DFT results

With PBEsol, we obtain for B2PSb (P-4m2) a volume of 14.4 Å³/atom.
Calculations on TiAu4 (I4/m) with PBEsol yield a density of states within about 0.4 eV of the Fermi level of 0.736 states/eV per atom.
With SevenNet-l3i5 (machine-learned potential), we obtain for Ca5NbO6 (C2/m) a volume of 13.5 Å³/atom.
Calculations on Mg2Cd3SSe4 (Imm2) with WC yield a mean electron effective mass of 0.12 m_e.
With PBEsol, we obtain for TaRhZn2 (P4mm) an elastic Debye temperature of 317.9 K.
Calculations on Fe4Al3Ge (P4/mmm) with HSE06 (remark: doubtful: it relaxed to a cell whose proportions differ from the given one's by over 8%) yield a lowest optical phonon at the zone centre (negative if imaginary) of -81.94 cm⁻¹.
Calculations on In2GaTe2Se (P-3m1) (-1.5% biaxial strain in the (11-20) plane) with r2SCAN yield a phonon-limited resistivity at 300 K of 35.3 μΩ cm.
With r2SCAN+D3(BJ)-ATM, we obtain for BaAu2O4 (I4_1/a) a formation energy of -1.24 eV/atom.
Calculations on 1T-HfS2 (P-3m1) (at a pressure of 6 GPa) with r2SCAN+D3(BJ) yield a computed smallest direct gap of 1.900 eV.
With SevenNet-l3i5 (machine-learned potential), we obtain for Sn3Si (Pmma) (remark: without LO-TO splitting) a highest zone-center phonon frequency of 286 cm-1.
Calculations on Cs4BeAs2 (R-3m) (fixed Cs4BeP2 cell) with r2SCAN yield a static dielectric constant of 8.1.
With MACE-MPA-0 (machine-learned potential), we obtain for Cu2ZnGeTe4 (I-42m) a volume of 28.4 Å³/atom.
Calculations on Al4GaAs5 (Imm2) with OFR2 yield a volume of 22.7 Å³/atom.
Calculations on HfZrNb2Ge2 (I4mm) with PET-MAD-S 1.6 (machine-learned potential) yield a formation energy of -0.72 eV/atom.
With PBEsol, we obtain for Sr3PCl3 (Pm-3m) a bulk modulus of 37 GPa.
Calculations on Li2MgHgF6 (R3) with r2SCAN yield a density of 5.290 g/cm³, a mean distance to the nearest neighbour of 1.964 Å, a lattice constant a of 5.228 Å, a lattice constant c of 14.04 Å and a mean distance from the Li site to its 6 nearest neighbours of 2.055 Å.